| Formula | Space group | System | Theory | Formation energy of a 5 nm nanoparticle from MLIP-relaxed slabs (no DFT relaxation) [eV/atom] |
|---|---|---|---|---|
| monoclinic CsIn2Te4 | C2/m, no. 12 | - | r²SCAN+rVV10, with faces that a learned potential relaxed and DFT didn't | -0.548 |
| cubic NaGa3Te5 | P213, no. 198 | - | r²SCAN+rVV10, with faces that a learned potential relaxed and DFT didn't | -0.444 |
| PbS2 | Pa-3 | - | rev-vdW-DF2, with faces that a learned potential relaxed and DFT didn't | -0.270 |
| rhombohedral Sr3Pt2Sb2IF | R3m, no. 160 | - | r²SCAN+rVV10, with faces that a learned potential relaxed and DFT didn't | -1.525 |
| cubic Ti12SiN16 | I-43m, no. 217 | face: (1 0 0) | r²SCAN, with faces that a learned potential relaxed and DFT didn't | -1.564 |
| monoclinic V12O19 | P2, no. 3 | - | r²SCAN, with faces that a learned potential relaxed and DFT didn't | -2.470 |
| tetragonal Mn4AlBi4 | I4/m, no. 87 | - | r²SCAN, with faces that a learned potential relaxed and DFT didn't | 0.097 |
| monoclinic MoFe3B4 | Pm, no. 6 | - | r²SCAN, with faces that a learned potential relaxed and DFT didn't | -0.086 |
| eta-MgZn2 | P63/mmc | face: (0 0 1) | r²SCAN, with faces that a learned potential relaxed and DFT didn't | -0.040 |
| cubic indium sulphide | Ia-3, no. 206 | - | r²SCAN+rVV10, with faces that a learned potential relaxed and DFT didn't | -0.637 |
| K2CuCrF6 | Fm-3m | - | r²SCAN+U, with faces that a learned potential relaxed and DFT didn't | -2.689 |
| orthorhombic Sc3B2C3 | Cmmm, no. 65 | - | r²SCAN, with faces that a learned potential relaxed and DFT didn't | -0.425 |
| Cs2Cu2HgSeS2 | Cmcm | - | r²SCAN+rVV10, with faces that a learned potential relaxed and DFT didn't | -0.617 |
| cubic AlV2O4 | - | - | r²SCAN, with faces that a learned potential relaxed and DFT didn't | -2.668 |
| BaHf2SnSe2S4 | Pmn21 | - | r²SCAN+rVV10, with faces that a learned potential relaxed and DFT didn't | -1.533 |
| hexagonal Zr5Cd4PbB8 | P-6m2, no. 187 | - | r²SCAN, with faces that a learned potential relaxed and DFT didn't | -0.537 |
| orthorhombic Zr5TiGeN2Te | Pmmn, no. 59 | - | PBEsol, with faces that a learned potential relaxed and DFT didn't | -1.011 |
| monoclinic gadolinium(III) oxide | P21/m, no. 11 | - | BEEF-vdW, with faces that a learned potential relaxed and DFT didn't | -3.273 |
| monoclinic Hf7TeO16 | P21, no. 4 | face: (1 1 -4) | r²SCAN, with faces that a learned potential relaxed and DFT didn't | -3.335 |
| tetragonal DyCu4Al8 | I4/mmm, no. 139 | face: (0 0 1) | r²SCAN, with faces that a learned potential relaxed and DFT didn't | -0.185 |
| hexagonal InAlSe3 | P61, no. 169 | - | r²SCAN+rVV10, with faces that a learned potential relaxed and DFT didn't | -0.728 |
| orthorhombic Sc3AsTe | Pnma, no. 62 | - | PBEsol, with faces that a learned potential relaxed and DFT didn't | -0.948 |
| monoclinic BaSrPt2O6 | P21/c, no. 14 | - | r²SCAN, with faces that a learned potential relaxed and DFT didn't | -1.597 |
| tetragonal Ni2FeTl | P4/nmm, no. 129 | - | r²SCAN, with faces that a learned potential relaxed and DFT didn't | 0.303 |